Relaxed structures from a DFT study of the reaction O-GaCl2* + H2O → O-GaCl(OH)* + HCl (co-reactant's ligand exchange; following O-H* + GaCl3 → O-GaCl2* + HCl; the grafted Ga is bonded to one O and one OH of the surface) on hydroxylated rutile SnO2(110), with 4.7 terminal OH and 4.7 bridging OH per nm²

They can include metastable forms and reference structures, such as a clean host or a free molecule. Learned potentials proposed many of the starting structures, and made any amorphous part.

A slab (Cl2GaH25O109Sn48), relaxed in r2SCAN+rVV10 with the first 90 atoms held:
185
Lattice="11.7086 0 0 4.0184 10.9974 0 0 0 30" pbc="T T F"
H 0.828 0.143 6.003
H 3.453 1.976 6.006
H 6.062 3.806 6
H 8.692 5.643 6.003
H 11.317 7.475 6.007
H 13.927 9.304 6.001
O 2.922 1.295 6.444
O 5.537 3.125 6.444
O 8.164 4.962 6.444
O 10.786 6.794 6.445
O 13.402 8.622 6.445
O 4.319 10.459 6.444
H 6.565 1.755 6.693
H 9.187 3.588 6.692
H 11.807 5.422 6.694
H 2.718 7.256 6.695
H 5.341 9.089 6.694
H 7.963 10.921 6.693
O 7.095 1.01 7.107
O 9.716 2.843 7.107
O 12.337 4.676 7.109
O 3.249 6.51 7.108
O 5.871 8.343 7.108
O 8.492 10.176 7.108
O 9.669 0.12 8.24
O 12.29 1.953 8.241
O 3.202 3.786 8.242
O 5.824 5.619 8.24
O 8.445 7.452 8.241
O 11.066 9.284 8.242
Sn 2.659 1.777 8.392
Sn 5.279 3.61 8.392
Sn 7.901 5.443 8.391
Sn 10.522 7.275 8.392
Sn 13.143 9.109 8.392
Sn 4.056 10.942 8.392
Sn 8.5 1.793 8.464
Sn 11.122 3.626 8.466
Sn 2.034 5.459 8.466
Sn 4.655 7.292 8.465
Sn 7.277 9.125 8.466
Sn 9.898 10.958 8.466
O 4.719 1.633 8.638
O 7.339 3.466 8.635
O 9.961 5.299 8.638
O 12.582 7.132 8.639
O 3.494 8.965 8.635
O 6.116 10.798 8.637
O 7.262 0.776 9.745
O 9.883 2.609 9.745
O 12.504 4.442 9.746
O 3.417 6.274 9.745
O 6.038 8.107 9.745
O 8.659 9.94 9.746
O 11.658 0.071 10.449
O 2.571 1.904 10.45
O 5.192 3.738 10.449
O 7.813 5.571 10.449
O 10.434 7.403 10.45
O 13.055 9.236 10.45
Sn 1.314 0.911 11.747
O 5.114 1.058 11.712
Sn 3.936 2.744 11.747
O 7.735 2.891 11.712
Sn 6.556 4.577 11.747
O 10.356 4.724 11.713
Sn 9.178 6.41 11.747
O 12.977 6.557 11.713
Sn 11.799 8.243 11.747
O 3.89 8.39 11.713
Sn 14.42 10.076 11.748
O 6.511 10.223 11.714
Sn 7.173 0.905 11.802
Sn 9.794 2.737 11.802
Sn 12.415 4.57 11.802
Sn 3.328 6.403 11.802
Sn 5.949 8.236 11.802
Sn 8.57 10.069 11.803
O 9.226 0.759 11.857
O 11.847 2.592 11.857
O 2.76 4.425 11.857
O 5.381 6.258 11.858
O 8.002 8.091 11.858
O 10.623 9.924 11.857
O 2.657 1.782 13.054
O 5.278 3.615 13.054
O 7.899 5.448 13.054
O 10.52 7.281 13.055
O 13.141 9.114 13.055
O 4.054 10.947 13.054
O 7.123 0.971 13.847
O 9.744 2.806 13.843
O 12.372 4.642 13.847
O 5.901 8.3 13.849
O 8.526 10.136 13.849
O 3.28 6.47 13.852
O 12.262 1.996 15.047
Sn 11.697 0.018 15.102
O 9.645 0.162 15.053
Sn 2.606 1.847 15.101
Sn 5.23 3.683 15.094
Sn 11.088 3.679 15.146
O 3.175 3.829 15.059
Sn 7.853 5.516 15.098
O 5.799 5.665 15.053
Sn 10.472 7.348 15.1
O 8.416 7.496 15.051
Sn 13.096 9.183 15.106
O 11.041 9.327 15.063
Sn 5.843 0.011 15.161
O 4.666 1.697 15.183
Sn 8.467 1.845 15.151
O 7.289 3.531 15.183
O 9.909 5.363 15.177
Sn 13.712 5.513 15.164
O 12.531 7.198 15.191
Sn 4.621 7.343 15.155
O 3.445 9.028 15.188
Sn 7.241 9.176 15.151
O 6.064 10.858 15.177
O 7.214 0.851 16.444
O 9.833 2.69 16.444
O 12.436 4.533 16.445
O 3.361 6.376 16.466
O 5.969 8.205 16.461
O 8.589 10.018 16.456
O 5.149 3.809 17.142
O 11.635 0.11 17.161
O 2.521 1.928 17.154
O 7.775 5.643 17.155
O 10.387 7.457 17.157
O 13.046 9.283 17.171
O 5.07 1.118 18.233
O 7.688 2.95 18.248
O 10.307 4.786 18.279
O 12.941 6.623 18.308
Sn 3.909 2.78 18.409
Sn 6.534 4.615 18.414
Sn 9.147 6.453 18.448
Sn 11.769 8.282 18.426
O 3.847 8.436 18.412
O 6.461 10.27 18.356
Sn 1.273 0.956 18.462
Sn 7.129 0.968 18.501
Sn 9.745 2.808 18.504
Sn 12.368 4.635 18.501
Sn 3.288 6.442 18.534
Sn 5.907 8.3 18.514
Sn 8.531 10.139 18.518
Sn 14.402 10.137 18.457
O 9.202 0.812 18.63
O 11.818 2.636 18.647
O 2.723 4.429 18.558
O 5.383 6.3 18.649
O 10.602 9.955 18.601
O 7.978 8.124 18.674
O 2.686 1.785 19.783
O 5.315 3.579 19.779
O 7.922 5.392 19.807
O 10.556 7.24 19.799
O 13.082 9.191 19.77
O 4.077 10.923 19.797
H 5.846 2.823 20.182
H 8.464 4.637 20.202
H 11.087 6.5 20.215
H 3.189 1.09 20.281
O 6.843 1.456 20.439
O 9.468 3.296 20.449
O 12.152 5.122 20.454
O 3.125 6.506 20.523
O 8.42 10.672 20.453
O 5.765 8.626 20.562
H 13.462 8.791 20.577
H 6.264 0.793 20.848
H 2.36 5.975 20.799
H 8.961 2.609 20.904
H 11.689 4.425 20.94
H 7.991 10.021 21.022
H 5.696 7.744 21.107
Ga 4.702 9.996 21.302
H 4.519 6.317 21.444
H 5.987 5.78 21.543
O 5.412 6.492 21.843
Cl 14.723 9.202 22.387
Cl 1.925 0.249 22.52

A slab (Cl2GaH25O109Sn48), relaxed in r2SCAN+rVV10 with the first 90 atoms held:
185
Lattice="11.7086 0 0 4.0184 10.9974 0 0 0 30" pbc="T T F"
H 0.828 0.143 6.003
H 3.453 1.976 6.006
H 6.062 3.806 6
H 8.692 5.643 6.003
H 11.317 7.475 6.007
H 13.927 9.304 6.001
O 2.922 1.295 6.444
O 5.537 3.125 6.444
O 8.164 4.962 6.444
O 10.786 6.794 6.445
O 13.402 8.622 6.445
O 4.319 10.459 6.444
H 6.565 1.755 6.693
H 9.187 3.588 6.692
H 11.807 5.422 6.694
H 2.718 7.256 6.695
H 5.341 9.089 6.694
H 7.963 10.921 6.693
O 7.095 1.01 7.107
O 9.716 2.843 7.107
O 12.337 4.676 7.109
O 3.249 6.51 7.108
O 5.871 8.343 7.108
O 8.492 10.176 7.108
O 9.669 0.12 8.24
O 12.29 1.953 8.241
O 3.202 3.786 8.242
O 5.824 5.619 8.24
O 8.445 7.452 8.241
O 11.066 9.284 8.242
Sn 2.659 1.777 8.392
Sn 5.279 3.61 8.392
Sn 7.901 5.443 8.391
Sn 10.522 7.275 8.392
Sn 13.143 9.109 8.392
Sn 4.056 10.942 8.392
Sn 8.5 1.793 8.464
Sn 11.122 3.626 8.466
Sn 2.034 5.459 8.466
Sn 4.655 7.292 8.465
Sn 7.277 9.125 8.466
Sn 9.898 10.958 8.466
O 4.719 1.633 8.638
O 7.339 3.466 8.635
O 9.961 5.299 8.638
O 12.582 7.132 8.639
O 3.494 8.965 8.635
O 6.116 10.798 8.637
O 7.262 0.776 9.745
O 9.883 2.609 9.745
O 12.504 4.442 9.746
O 3.417 6.274 9.745
O 6.038 8.107 9.745
O 8.659 9.94 9.746
O 11.658 0.071 10.449
O 2.571 1.904 10.45
O 5.192 3.738 10.449
O 7.813 5.571 10.449
O 10.434 7.403 10.45
O 13.055 9.236 10.45
Sn 1.314 0.911 11.747
O 5.114 1.058 11.712
Sn 3.936 2.744 11.747
O 7.735 2.891 11.712
Sn 6.556 4.577 11.747
O 10.356 4.724 11.713
Sn 9.178 6.41 11.747
O 12.977 6.557 11.713
Sn 11.799 8.243 11.747
O 3.89 8.39 11.713
Sn 14.42 10.076 11.748
O 6.511 10.223 11.714
Sn 7.173 0.905 11.802
Sn 9.794 2.737 11.802
Sn 12.415 4.57 11.802
Sn 3.328 6.403 11.802
Sn 5.949 8.236 11.802
Sn 8.57 10.069 11.803
O 9.226 0.759 11.857
O 11.847 2.592 11.857
O 2.76 4.425 11.857
O 5.381 6.258 11.858
O 8.002 8.091 11.858
O 10.623 9.924 11.857
O 2.657 1.782 13.054
O 5.278 3.615 13.054
O 7.899 5.448 13.054
O 10.52 7.281 13.055
O 13.141 9.114 13.055
O 4.054 10.947 13.054
O 7.123 0.972 13.849
O 9.748 2.807 13.849
O 12.365 4.637 13.848
O 3.279 6.471 13.846
O 5.899 8.304 13.845
O 8.527 10.14 13.849
O 9.646 0.163 15.05
O 5.798 5.667 15.045
O 8.415 7.495 15.042
Sn 11.697 0.018 15.102
Sn 2.606 1.848 15.102
O 12.263 1.995 15.05
Sn 5.231 3.685 15.099
O 3.177 3.827 15.057
Sn 7.852 5.516 15.102
Sn 13.708 5.51 15.149
Sn 4.622 7.345 15.15
Sn 10.47 7.349 15.098
Sn 7.244 9.176 15.141
Sn 13.094 9.184 15.102
O 11.038 9.33 15.057
Sn 5.843 0.014 15.165
O 4.666 1.698 15.187
Sn 8.469 1.845 15.152
O 7.288 3.532 15.189
Sn 11.085 3.677 15.166
O 9.909 5.364 15.179
O 12.53 7.198 15.192
O 3.446 9.028 15.182
O 6.065 10.858 15.186
O 7.211 0.859 16.448
O 12.46 4.522 16.448
O 3.366 6.357 16.446
O 9.826 2.678 16.457
O 5.98 8.206 16.452
O 8.578 10.018 16.459
O 10.372 7.474 17.15
O 11.636 0.117 17.162
O 2.525 1.931 17.161
O 5.154 3.812 17.154
O 7.761 5.646 17.157
O 13.032 9.299 17.157
O 5.058 1.112 18.233
O 10.31 4.792 18.199
O 7.688 2.943 18.302
O 12.945 6.623 18.284
O 3.848 8.451 18.3
Sn 3.908 2.786 18.414
Sn 6.539 4.616 18.445
Sn 9.15 6.446 18.443
Sn 11.768 8.282 18.415
Sn 14.393 10.139 18.447
O 6.455 10.259 18.441
Sn 1.269 0.96 18.466
Sn 7.122 0.968 18.506
Sn 9.752 2.816 18.528
Sn 12.362 4.643 18.509
Sn 3.284 6.458 18.497
Sn 5.896 8.289 18.501
Sn 8.537 10.127 18.517
O 11.831 2.638 18.621
O 2.735 4.458 18.634
O 5.372 6.295 18.635
O 10.609 9.952 18.586
O 9.193 0.807 18.658
O 7.958 8.121 18.699
O 2.674 1.798 19.788
O 5.3 3.575 19.789
O 7.945 5.393 19.798
O 10.559 7.239 19.782
O 13.13 9.114 19.782
O 4.058 10.936 19.8
H 5.811 2.834 20.222
H 8.49 4.654 20.223
H 11.095 6.485 20.193
H 3.155 1.12 20.318
H 13.616 8.451 20.323
O 9.606 3.406 20.436
O 12.054 5.117 20.442
O 6.746 1.325 20.462
O 3.178 6.892 20.462
O 8.492 10.655 20.456
O 5.474 8.46 20.582
H 6.046 0.695 20.728
H 11.429 4.468 20.811
H 4.833 7.729 20.762
H 2.755 6.197 20.982
H 9.427 2.673 21.082
H 8.15 9.998 21.073
Ga 4.664 10.024 21.314
H 8.111 1.218 21.604
O 8.933 1.433 22.09
H 9.41 0.602 22.202
Cl 2.085 0.13 22.447
Cl 14.682 9.465 22.528

A slab (Cl2GaH25O109Sn48), relaxed in r2SCAN+rVV10 with the first 90 atoms held:
185
Lattice="11.7086 0 0 4.0184 10.9974 0 0 0 30" pbc="T T F"
H 0.828 0.143 6.003
H 3.453 1.976 6.006
H 6.062 3.806 6
H 8.692 5.643 6.003
H 11.317 7.475 6.007
H 13.927 9.304 6.001
O 2.922 1.295 6.444
O 5.537 3.125 6.444
O 8.164 4.962 6.444
O 10.786 6.794 6.445
O 13.402 8.622 6.445
O 4.319 10.459 6.444
H 6.565 1.755 6.693
H 9.187 3.588 6.692
H 11.807 5.422 6.694
H 2.718 7.256 6.695
H 5.341 9.089 6.694
H 7.963 10.921 6.693
O 7.095 1.01 7.107
O 9.716 2.843 7.107
O 12.337 4.676 7.109
O 3.249 6.51 7.108
O 5.871 8.343 7.108
O 8.492 10.176 7.108
O 9.669 0.12 8.24
O 12.29 1.953 8.241
O 3.202 3.786 8.242
O 5.824 5.619 8.24
O 8.445 7.452 8.241
O 11.066 9.284 8.242
Sn 2.659 1.777 8.392
Sn 5.279 3.61 8.392
Sn 7.901 5.443 8.391
Sn 10.522 7.275 8.392
Sn 13.143 9.109 8.392
Sn 4.056 10.942 8.392
Sn 8.5 1.793 8.464
Sn 11.122 3.626 8.466
Sn 2.034 5.459 8.466
Sn 4.655 7.292 8.465
Sn 7.277 9.125 8.466
Sn 9.898 10.958 8.466
O 4.719 1.633 8.638
O 7.339 3.466 8.635
O 9.961 5.299 8.638
O 12.582 7.132 8.639
O 3.494 8.965 8.635
O 6.116 10.798 8.637
O 7.262 0.776 9.745
O 9.883 2.609 9.745
O 12.504 4.442 9.746
O 3.417 6.274 9.745
O 6.038 8.107 9.745
O 8.659 9.94 9.746
O 11.658 0.071 10.449
O 2.571 1.904 10.45
O 5.192 3.738 10.449
O 7.813 5.571 10.449
O 10.434 7.403 10.45
O 13.055 9.236 10.45
Sn 1.314 0.911 11.747
O 5.114 1.058 11.712
Sn 3.936 2.744 11.747
O 7.735 2.891 11.712
Sn 6.556 4.577 11.747
O 10.356 4.724 11.713
Sn 9.178 6.41 11.747
O 12.977 6.557 11.713
Sn 11.799 8.243 11.747
O 3.89 8.39 11.713
Sn 14.42 10.076 11.748
O 6.511 10.223 11.714
Sn 7.173 0.905 11.802
Sn 9.794 2.737 11.802
Sn 12.415 4.57 11.802
Sn 3.328 6.403 11.802
Sn 5.949 8.236 11.802
Sn 8.57 10.069 11.803
O 9.226 0.759 11.857
O 11.847 2.592 11.857
O 2.76 4.425 11.857
O 5.381 6.258 11.858
O 8.002 8.091 11.858
O 10.623 9.924 11.857
O 2.657 1.782 13.054
O 5.278 3.615 13.054
O 7.899 5.448 13.054
O 10.52 7.281 13.055
O 13.141 9.114 13.055
O 4.054 10.947 13.054
O 7.122 0.971 13.847
O 9.747 2.809 13.847
O 12.368 4.639 13.85
O 3.277 6.468 13.847
O 5.902 8.306 13.845
O 8.525 10.139 13.85
O 9.646 0.166 15.05
O 12.264 1.995 15.045
O 5.802 5.667 15.048
O 8.417 7.496 15.041
Sn 11.698 0.018 15.101
Sn 2.606 1.847 15.104
Sn 5.229 3.686 15.095
O 3.172 3.826 15.059
Sn 7.854 5.517 15.103
Sn 4.623 7.346 15.145
Sn 10.47 7.347 15.101
Sn 7.245 9.176 15.146
Sn 13.093 9.185 15.099
O 11.035 9.327 15.058
Sn 5.84 0.011 15.163
O 4.664 1.698 15.188
Sn 8.468 1.847 15.151
O 7.289 3.533 15.184
Sn 11.09 3.677 15.157
O 9.91 5.362 15.189
Sn 13.704 5.51 15.163
O 12.528 7.197 15.186
O 3.446 9.03 15.182
O 6.066 10.857 15.186
O 7.207 0.855 16.439
O 3.375 6.356 16.442
O 9.834 2.688 16.452
O 12.442 4.52 16.462
O 5.985 8.202 16.451
O 8.58 10.019 16.469
O 5.15 3.81 17.143
O 13.027 9.299 17.148
O 11.639 0.128 17.161
O 2.518 1.929 17.165
O 7.776 5.651 17.164
O 10.368 7.464 17.159
O 5.063 1.114 18.246
O 7.686 2.952 18.241
O 12.942 6.627 18.219
O 10.304 4.774 18.322
O 3.856 8.455 18.287
Sn 3.909 2.787 18.412
Sn 6.532 4.618 18.426
Sn 11.773 8.28 18.416
Sn 14.393 10.132 18.433
O 6.453 10.261 18.44
Sn 1.265 0.961 18.476
Sn 7.122 0.971 18.492
Sn 9.743 2.797 18.512
Sn 12.373 4.65 18.534
Sn 3.279 6.463 18.49
Sn 9.151 6.451 18.464
Sn 5.897 8.292 18.5
Sn 8.538 10.132 18.534
O 9.19 0.793 18.609
O 2.746 4.456 18.603
O 5.372 6.3 18.637
O 10.613 9.957 18.607
O 11.818 2.643 18.673
O 7.96 8.123 18.714
O 2.68 1.797 19.791
O 5.309 3.575 19.777
O 7.92 5.399 19.808
O 10.57 7.237 19.793
O 13.144 9.1 19.77
O 4.043 10.934 19.798
H 5.841 2.834 20.194
H 8.428 4.66 20.243
H 11.117 6.502 20.222
H 3.176 1.109 20.301
H 13.642 8.426 20.293
O 6.884 1.469 20.437
O 12.233 5.246 20.438
O 3.133 6.888 20.444
O 9.383 3.126 20.482
O 8.471 10.667 20.468
O 5.485 8.479 20.587
H 8.704 2.494 20.775
H 4.887 7.727 20.799
H 6.34 0.798 20.878
H 2.558 6.246 20.889
H 12.065 4.508 21.079
H 8.12 10 21.068
Ga 4.612 10.013 21.321
H 10.824 2.966 21.597
H 12.196 2.415 22.101
O 11.649 3.207 22.062
Cl 1.977 0.235 22.432
Cl 14.683 9.388 22.543

A slab (Cl2GaH25O109Sn48), relaxed in r2SCAN+rVV10 with the first 90 atoms held:
185
Lattice="11.7086 0 0 4.0184 10.9974 0 0 0 30" pbc="T T F"
H 0.828 0.143 6.003
H 3.453 1.976 6.006
H 6.062 3.806 6
H 8.692 5.643 6.003
H 11.317 7.475 6.007
H 13.927 9.304 6.001
O 2.922 1.295 6.444
O 5.537 3.125 6.444
O 8.164 4.962 6.444
O 10.786 6.794 6.445
O 13.402 8.622 6.445
O 4.319 10.459 6.444
H 6.565 1.755 6.693
H 9.187 3.588 6.692
H 11.807 5.422 6.694
H 2.718 7.256 6.695
H 5.341 9.089 6.694
H 7.963 10.921 6.693
O 7.095 1.01 7.107
O 9.716 2.843 7.107
O 12.337 4.676 7.109
O 3.249 6.51 7.108
O 5.871 8.343 7.108
O 8.492 10.176 7.108
O 9.669 0.12 8.24
O 12.29 1.953 8.241
O 3.202 3.786 8.242
O 5.824 5.618 8.24
O 8.445 7.452 8.241
O 11.066 9.284 8.242
Sn 2.659 1.777 8.392
Sn 5.279 3.61 8.392
Sn 7.901 5.443 8.391
Sn 10.522 7.275 8.392
Sn 13.143 9.109 8.392
Sn 4.056 10.942 8.392
Sn 8.5 1.793 8.464
Sn 11.122 3.626 8.466
Sn 2.034 5.459 8.466
Sn 4.655 7.292 8.465
Sn 7.277 9.125 8.466
Sn 9.898 10.958 8.466
O 4.719 1.633 8.638
O 7.339 3.466 8.635
O 9.961 5.299 8.638
O 12.582 7.132 8.638
O 3.494 8.965 8.635
O 6.116 10.798 8.637
O 7.262 0.776 9.745
O 9.883 2.609 9.745
O 12.504 4.442 9.746
O 3.417 6.274 9.746
O 6.038 8.107 9.745
O 8.659 9.94 9.746
O 11.658 0.071 10.449
O 2.571 1.904 10.45
O 5.192 3.738 10.449
O 7.813 5.57 10.449
O 10.434 7.403 10.45
O 13.056 9.236 10.45
Sn 1.314 0.911 11.747
O 5.114 1.058 11.712
Sn 3.936 2.744 11.747
O 7.735 2.891 11.712
Sn 6.556 4.577 11.747
O 10.356 4.724 11.713
Sn 9.178 6.41 11.747
O 12.977 6.557 11.713
Sn 11.799 8.243 11.747
O 3.89 8.39 11.713
Sn 14.42 10.076 11.748
O 6.511 10.223 11.714
Sn 7.173 0.904 11.802
Sn 9.794 2.737 11.802
Sn 12.415 4.57 11.802
Sn 3.328 6.403 11.802
Sn 5.949 8.236 11.802
Sn 8.57 10.069 11.802
O 9.226 0.759 11.857
O 11.847 2.592 11.857
O 2.76 4.425 11.858
O 5.381 6.258 11.858
O 8.002 8.091 11.858
O 10.623 9.924 11.857
O 2.657 1.782 13.054
O 5.278 3.615 13.054
O 7.899 5.448 13.054
O 10.52 7.28 13.054
O 13.141 9.114 13.054
O 4.054 10.947 13.054
O 7.124 0.97 13.847
O 9.745 2.805 13.844
O 12.372 4.641 13.846
O 5.902 8.3 13.849
O 8.526 10.135 13.848
O 3.281 6.468 13.851
O 12.263 1.995 15.046
O 8.417 7.495 15.049
Sn 11.698 0.016 15.102
O 9.646 0.162 15.053
Sn 2.607 1.846 15.101
Sn 5.23 3.683 15.094
Sn 11.089 3.678 15.146
O 3.175 3.828 15.059
Sn 7.853 5.516 15.098
O 5.799 5.664 15.051
Sn 10.472 7.348 15.1
Sn 13.097 9.182 15.106
O 11.042 9.326 15.063
Sn 5.843 0.01 15.161
O 4.667 1.697 15.182
Sn 8.468 1.844 15.152
O 7.289 3.531 15.182
O 9.909 5.363 15.178
Sn 13.712 5.512 15.163
O 12.532 7.197 15.191
Sn 4.622 7.342 15.155
O 3.446 9.028 15.187
Sn 7.242 9.175 15.151
O 6.064 10.857 15.176
O 7.214 0.85 16.444
O 9.834 2.69 16.445
O 12.437 4.532 16.445
O 3.362 6.374 16.465
O 5.97 8.204 16.46
O 8.589 10.017 16.456
O 5.15 3.808 17.143
O 11.637 0.11 17.162
O 2.522 1.927 17.154
O 7.776 5.642 17.155
O 10.388 7.455 17.157
O 13.047 9.282 17.17
O 5.071 1.117 18.234
O 7.689 2.949 18.246
O 10.309 4.785 18.28
O 12.941 6.621 18.306
Sn 3.91 2.778 18.409
Sn 6.535 4.613 18.415
Sn 9.148 6.451 18.447
Sn 11.77 8.281 18.425
O 3.848 8.434 18.408
O 6.462 10.267 18.36
Sn 1.274 0.954 18.464
Sn 7.13 0.967 18.501
Sn 9.746 2.806 18.505
Sn 12.37 4.633 18.501
Sn 3.288 6.442 18.532
Sn 5.908 8.297 18.514
Sn 8.532 10.138 18.519
Sn 14.403 10.136 18.457
O 9.203 0.81 18.625
O 11.82 2.634 18.645
O 2.725 4.429 18.556
O 5.382 6.297 18.648
O 10.603 9.954 18.598
O 7.978 8.122 18.672
O 2.686 1.785 19.784
O 5.314 3.578 19.782
O 7.923 5.392 19.806
O 10.553 7.243 19.799
O 13.082 9.189 19.769
O 4.077 10.921 19.798
H 5.845 2.823 20.185
H 8.463 4.636 20.202
H 11.082 6.505 20.219
H 3.188 1.091 20.286
O 6.852 1.455 20.44
O 9.468 3.288 20.451
O 12.157 5.116 20.455
O 3.112 6.51 20.52
O 8.427 10.669 20.454
O 5.764 8.617 20.564
H 13.463 8.787 20.575
H 2.345 5.979 20.791
H 6.275 0.792 20.853
H 8.954 2.601 20.899
H 11.691 4.421 20.94
H 8 10.019 21.024
H 5.689 7.735 21.105
Ga 4.702 9.988 21.3
H 4.489 6.325 21.449
H 5.941 5.752 21.559
O 5.386 6.483 21.85
Cl 14.719 9.206 22.389
Cl 1.929 0.24 22.518

A slab (ClGaH24O109Sn48), relaxed in r2SCAN+rVV10 with the first 90 atoms held:
183
Lattice="11.7086 0 0 4.0184 10.9974 0 0 0 30" pbc="T T F"
H 0.828 0.143 6.003
H 3.453 1.976 6.006
H 6.062 3.806 6
H 8.692 5.643 6.003
H 11.317 7.475 6.007
H 13.927 9.304 6.001
O 2.922 1.295 6.444
O 5.537 3.125 6.444
O 8.164 4.962 6.444
O 10.786 6.794 6.445
O 13.402 8.622 6.445
O 4.319 10.459 6.444
H 6.565 1.755 6.693
H 9.187 3.588 6.692
H 11.807 5.422 6.694
H 2.718 7.256 6.695
H 5.341 9.089 6.694
H 7.963 10.921 6.693
O 7.095 1.01 7.107
O 9.716 2.843 7.107
O 12.337 4.676 7.109
O 3.249 6.51 7.108
O 5.871 8.343 7.108
O 8.492 10.176 7.108
O 9.669 0.12 8.24
O 12.29 1.953 8.241
O 3.202 3.786 8.242
O 5.824 5.619 8.24
O 8.445 7.452 8.241
O 11.066 9.284 8.242
Sn 2.659 1.777 8.392
Sn 5.279 3.61 8.392
Sn 7.901 5.443 8.391
Sn 10.522 7.275 8.392
Sn 13.143 9.109 8.392
Sn 4.056 10.942 8.392
Sn 8.5 1.793 8.464
Sn 11.122 3.626 8.466
Sn 2.034 5.459 8.466
Sn 4.655 7.292 8.465
Sn 7.277 9.125 8.466
Sn 9.898 10.958 8.466
O 4.719 1.633 8.638
O 7.339 3.466 8.635
O 9.961 5.299 8.638
O 12.582 7.132 8.639
O 3.494 8.965 8.635
O 6.116 10.798 8.637
O 7.262 0.776 9.745
O 9.883 2.609 9.745
O 12.504 4.442 9.746
O 3.417 6.274 9.745
O 6.038 8.107 9.745
O 8.659 9.94 9.746
O 11.658 0.071 10.449
O 2.571 1.904 10.45
O 5.192 3.738 10.449
O 7.813 5.571 10.449
O 10.434 7.403 10.45
O 13.055 9.236 10.45
Sn 1.314 0.911 11.747
O 5.114 1.058 11.712
Sn 3.936 2.744 11.747
O 7.735 2.891 11.712
Sn 6.556 4.577 11.747
O 10.356 4.724 11.713
Sn 9.178 6.41 11.747
O 12.977 6.557 11.713
Sn 11.799 8.243 11.747
O 3.89 8.39 11.713
Sn 14.42 10.076 11.748
O 6.511 10.223 11.714
Sn 7.173 0.905 11.802
Sn 9.794 2.737 11.802
Sn 12.415 4.57 11.802
Sn 3.328 6.403 11.802
Sn 5.949 8.236 11.802
Sn 8.57 10.069 11.803
O 9.226 0.759 11.857
O 11.847 2.592 11.857
O 2.76 4.425 11.857
O 5.381 6.258 11.858
O 8.002 8.091 11.858
O 10.623 9.924 11.857
O 2.657 1.782 13.054
O 5.278 3.615 13.054
O 7.899 5.448 13.054
O 10.52 7.281 13.055
O 13.141 9.114 13.055
O 4.054 10.947 13.054
O 7.124 0.971 13.848
O 9.747 2.806 13.844
O 12.374 4.639 13.849
O 3.278 6.464 13.849
O 5.901 8.299 13.843
O 8.529 10.139 13.846
O 12.264 1.996 15.05
Sn 11.699 0.017 15.099
O 9.646 0.161 15.059
Sn 2.606 1.845 15.107
Sn 5.23 3.681 15.098
O 3.174 3.826 15.064
Sn 7.854 5.516 15.099
O 5.798 5.664 15.051
Sn 4.616 7.338 15.145
Sn 10.476 7.348 15.106
O 8.42 7.497 15.054
Sn 7.246 9.178 15.136
Sn 13.094 9.179 15.102
O 11.038 9.327 15.056
Sn 5.844 0.011 15.163
O 4.665 1.696 15.185
Sn 8.469 1.845 15.153
O 7.289 3.531 15.183
Sn 11.09 3.68 15.15
O 9.911 5.365 15.181
Sn 13.712 5.51 15.168
O 12.533 7.194 15.184
O 3.446 9.026 15.185
O 6.065 10.856 15.173
O 7.209 0.852 16.445
O 9.833 2.697 16.443
O 5.972 8.204 16.435
O 12.441 4.535 16.457
O 3.361 6.373 16.468
O 8.579 10.023 16.458
O 5.146 3.802 17.148
O 11.646 0.106 17.155
O 2.521 1.916 17.167
O 7.777 5.642 17.152
O 10.409 7.461 17.168
O 13.034 9.268 17.155
O 7.686 2.95 18.249
O 5.068 1.111 18.256
O 10.316 4.787 18.274
O 12.957 6.625 18.347
Sn 3.906 2.773 18.421
Sn 6.537 4.609 18.424
Sn 9.157 6.452 18.438
O 3.853 8.432 18.403
Sn 14.385 10.139 18.425
O 6.45 10.25 18.392
Sn 1.266 0.947 18.482
Sn 7.133 0.966 18.503
Sn 9.746 2.813 18.503
Sn 12.373 4.635 18.516
Sn 3.299 6.44 18.542
Sn 5.915 8.28 18.465
Sn 11.782 8.291 18.464
Sn 8.529 10.136 18.524
O 9.203 0.826 18.59
O 11.821 2.632 18.65
O 2.729 4.431 18.59
O 5.392 6.294 18.621
O 10.592 9.955 18.61
O 7.979 8.122 18.664
O 2.686 1.756 19.805
O 5.309 3.57 19.779
O 7.932 5.405 19.792
O 10.552 7.24 19.81
O 13.081 9.25 19.755
O 4.051 10.905 19.787
H 5.839 2.83 20.198
H 8.463 4.658 20.208
H 11.081 6.502 20.231
H 3.203 1.042 20.268
O 6.885 1.448 20.447
O 9.474 3.288 20.451
O 12.142 5.096 20.47
O 8.374 10.656 20.469
O 3.269 6.503 20.55
O 5.715 8.48 20.559
H 13.582 9.035 20.629
H 6.337 0.775 20.878
H 8.941 2.609 20.889
H 11.631 4.41 20.921
H 2.593 5.888 20.873
H 5.471 7.61 20.912
H 7.975 9.978 21.028
Ga 4.487 9.814 21.241
H 3.12 7.943 21.409
O 14.693 8.893 21.659
Cl 5.582 10.93 22.686
